DFT results

[PET-OMat-S (machine-learned potential)] tetragonal Al₈Ru₂Ni₃Rh₃ (space group P4/mmm), P4/mmm order with 83% unlike pairs: energy difference ΔE with respect to the P4/mmm arrangement having 50% dissimilar-atom pairs = 16.95 meV per atom